First-principles data

CrCo2Ni2 in C2/m / mBEEF (remark: doubtful: it includes the strain energy of another functional's geometry) / energy of mixing ΔE_mix (reference states: CrCo4 and CrNi4, both in space group I4/m): 61.82 meV/atom